## gaseous AlMe(Me-amd), name: (N,N'-dimethylacetamidinato)(methyl)aluminium
binary-encounter-Bethe (BEB) theory on G0W0 levels//ωB97X-D3(BJ) results
remark: not checked against measurements
total electron-impact ionization cross section Q_ion(50 eV): 21.7 Å²
total electron-impact ionization cross section Q_ion(70 eV): 22.6 Å²
total electron-impact ionization cross section Q_ion(100 eV): 21.6 Å²
total electron-impact ionization cross section Q_ion(200 eV): 16.8 Å²
total electron-impact ionization cross section Q_ion(500 eV): 9.74 Å²
total electron-impact ionization cross section Q_ion(1000 eV): 5.87 Å²

## gaseous TiF3(NH3), name: amminetrifluorotitanium
binary-encounter-Bethe (BEB) theory on G0W0 levels//ωB97X-D3(BJ) results
remark: not checked against measurements
total electron-impact ionization cross section Q_ion(50 eV): 8.56 Å²
total electron-impact ionization cross section Q_ion(70 eV): 9.83 Å²
total electron-impact ionization cross section Q_ion(100 eV): 10.3 Å²
total electron-impact ionization cross section Q_ion(200 eV): 9.22 Å²
total electron-impact ionization cross section Q_ion(500 eV): 5.97 Å²
total electron-impact ionization cross section Q_ion(1000 eV): 3.77 Å²

## gaseous Ir(Me-amd)(C2H4), name: (N,N'-dimethylacetamidinato)(ethylene)iridium
binary-encounter-Bethe (BEB) theory on G0W0 levels//ωB97X-D3(BJ) results
remark: not checked against measurements
total electron-impact ionization cross section Q_ion(50 eV): 30.8 Å²
total electron-impact ionization cross section Q_ion(70 eV): 31.9 Å²
total electron-impact ionization cross section Q_ion(100 eV): 30.7 Å²
total electron-impact ionization cross section Q_ion(200 eV): 24.1 Å²
total electron-impact ionization cross section Q_ion(500 eV): 14.0 Å²
total electron-impact ionization cross section Q_ion(1000 eV): 8.47 Å²

## gaseous VH, name: vanadium monohydride
binary-encounter-Bethe (BEB) theory on G0W0 levels//ωB97X-D3(BJ) results
remark: not checked against measurements
total electron-impact ionization cross section Q_ion(50 eV): 5.73 Å²
total electron-impact ionization cross section Q_ion(70 eV): 5.79 Å²
total electron-impact ionization cross section Q_ion(100 eV): 5.54 Å²
total electron-impact ionization cross section Q_ion(200 eV): 4.44 Å²
total electron-impact ionization cross section Q_ion(500 eV): 2.68 Å²
total electron-impact ionization cross section Q_ion(1000 eV): 1.65 Å²

## gaseous BMe2(NMe3), name: dimethyl(trimethylamine)boron
binary-encounter-Bethe (BEB) theory on G0W0 levels//ωB97X-D3(BJ) results
remark: not checked against measurements
total electron-impact ionization cross section Q_ion(50 eV): 20.6 Å²
total electron-impact ionization cross section Q_ion(70 eV): 21.4 Å²
total electron-impact ionization cross section Q_ion(100 eV): 20.5 Å²
total electron-impact ionization cross section Q_ion(200 eV): 16.0 Å²
total electron-impact ionization cross section Q_ion(500 eV): 9.20 Å²
total electron-impact ionization cross section Q_ion(1000 eV): 5.54 Å²

## gaseous Cu(NMe2)2, name: bis(dimethylamido)copper
binary-encounter-Bethe (BEB) theory on G0W0 levels//ωB97X-D3(BJ) results
remark: not checked against measurements
total electron-impact ionization cross section Q_ion(50 eV): 20.1 Å²
total electron-impact ionization cross section Q_ion(70 eV): 21.5 Å²
total electron-impact ionization cross section Q_ion(100 eV): 21.3 Å²
total electron-impact ionization cross section Q_ion(200 eV): 17.7 Å²
total electron-impact ionization cross section Q_ion(500 eV): 11.0 Å²
total electron-impact ionization cross section Q_ion(1000 eV): 6.87 Å²

## gaseous SnH2(NH2), name: amidodihydridotin
binary-encounter-Bethe (BEB) theory on G0W0 levels//ωB97X-D3(BJ) results
remark: not checked against measurements
total electron-impact ionization cross section Q_ion(50 eV): 8.11 Å²
total electron-impact ionization cross section Q_ion(70 eV): 8.15 Å²
total electron-impact ionization cross section Q_ion(100 eV): 7.60 Å²
total electron-impact ionization cross section Q_ion(200 eV): 5.69 Å²
total electron-impact ionization cross section Q_ion(500 eV): 3.20 Å²
total electron-impact ionization cross section Q_ion(1000 eV): 1.90 Å²

## gaseous Al(NEt2)2, name: bis(diethylamido)aluminium
binary-encounter-Bethe (BEB) theory on G0W0 levels//ωB97X-D3(BJ) results
remark: not checked against measurements
total electron-impact ionization cross section Q_ion(50 eV): 31.3 Å²
total electron-impact ionization cross section Q_ion(70 eV): 32.7 Å²
total electron-impact ionization cross section Q_ion(100 eV): 31.4 Å²
total electron-impact ionization cross section Q_ion(200 eV): 24.5 Å²
total electron-impact ionization cross section Q_ion(500 eV): 14.2 Å²
total electron-impact ionization cross section Q_ion(1000 eV): 8.54 Å²

## gaseous MgCp2(OH2), name: aquabis(cyclopentadienyl)magnesium
binary-encounter-Bethe (BEB) theory on G0W0 levels//ωB97X-D3(BJ) results
remark: not checked against measurements
total electron-impact ionization cross section Q_ion(50 eV): 29.4 Å²
total electron-impact ionization cross section Q_ion(70 eV): 30.5 Å²
total electron-impact ionization cross section Q_ion(100 eV): 29.3 Å²
total electron-impact ionization cross section Q_ion(200 eV): 22.8 Å²
total electron-impact ionization cross section Q_ion(500 eV): 13.2 Å²
total electron-impact ionization cross section Q_ion(1000 eV): 7.99 Å²

## gaseous Li(Me-amd), name: (N,N'-dimethylacetamidinato)lithium
binary-encounter-Bethe (BEB) theory on G0W0 levels//ωB97X-D3(BJ) results
remark: not checked against measurements
total electron-impact ionization cross section Q_ion(50 eV): 18.1 Å²
total electron-impact ionization cross section Q_ion(70 eV): 18.8 Å²
total electron-impact ionization cross section Q_ion(100 eV): 18.2 Å²
total electron-impact ionization cross section Q_ion(200 eV): 14.2 Å²
total electron-impact ionization cross section Q_ion(500 eV): 8.29 Å²
total electron-impact ionization cross section Q_ion(1000 eV): 5.01 Å²

## gaseous Ni(dmap), name: (1-dimethylamino-2-propoxo)nickel
binary-encounter-Bethe (BEB) theory on G0W0 levels//ωB97X-D3(BJ) results
remark: not checked against measurements
total electron-impact ionization cross section Q_ion(50 eV): 21.9 Å²
total electron-impact ionization cross section Q_ion(70 eV): 23.6 Å²
total electron-impact ionization cross section Q_ion(100 eV): 23.7 Å²
total electron-impact ionization cross section Q_ion(200 eV): 19.9 Å²
total electron-impact ionization cross section Q_ion(500 eV): 12.5 Å²
total electron-impact ionization cross section Q_ion(1000 eV): 7.81 Å²

## gaseous Ni(CO)2(N2), name: dicarbonyl(dinitrogen)nickel
binary-encounter-Bethe (BEB) theory on G0W0 levels//ωB97X-D3(BJ) results
remark: not checked against measurements
total electron-impact ionization cross section Q_ion(50 eV): 11.4 Å²
total electron-impact ionization cross section Q_ion(70 eV): 12.9 Å²
total electron-impact ionization cross section Q_ion(100 eV): 13.4 Å²
total electron-impact ionization cross section Q_ion(200 eV): 12.1 Å²
total electron-impact ionization cross section Q_ion(500 eV): 8.05 Å²
total electron-impact ionization cross section Q_ion(1000 eV): 5.17 Å²